Calculated properties

Task: estimate the HSE result for zirconium on the antimony site (ZrSb) in orthorhombic Sb₂S₃ (on the 4c site with 5 S neighbours at a mean 2.70 Å).
Answer: distance from the Zr atom to its nearest neighbour, S (charge +1) 2.59 Å, displacement of the Zr atom from the lattice site (charge +1) 0.33 Å, distance from the Zr atom to its nearest neighbour, S (charge -1) 2.59 Å and displacement of the Zr atom from the lattice site (charge -1) 0.34 Å